DFT results

According to RPBE ΔSCF on r2SCAN+rVV10 geometries, a surface Ru atom (bonded to 6 Al and 4 Ru, and to Ru of the adsorbate; 0.1 Å above the adsorbate-free surface's top heavy atom) beside intact adsorbed RuCp2 on bare, unpassivated (110) RuAl (coverage 1.00 per nm²) (remark: its lab check passed, but had no case like this; partly dissociated, with a bond stretched by over 18%; at best metastable, as a reacted form is lower) has a Ru 3d5/2 CLS relative to the substrate component of -0.13 eV.

According to RPBE ΔSCF on r2SCAN+rVV10 geometries, a Ru atom (bonded to 6 C, and to 4 Co of the surface) of intact adsorbed RuCp2 on bare Co(0001) (coverage 1.19 per nm²) (remark: not checked against measurements; partly dissociated, with a bond stretched by over 18%; at best metastable, as a reacted form is lower; about the mean of a spin-split line; less sure for a transition metal in a compound) has a core-level Ru 3d5/2 binding-energy shift (relative to Ru bonded to 10 C in gaseous RuCp2, after adding the adsorbate-free surface's work function) of -1.22 eV.